First-principles data

Q: What does rev-vdW-DF2 give for AlH(CH3)2Cl(ads) → Al(CH3)2Cl(ads) + H(ads) on Al-terminated Al3Ta(110)?
A: The breaking Al-H bond distance at the TS is 2.15 Å, the TS imaginary mode frequency with a frozen slab (absolute value) is 96 cm^-1, the Bader charge on the adsorbate in the transition state (net) is -1.47 e and the zero-point energy correction to the forward activation energy is -0.05 eV.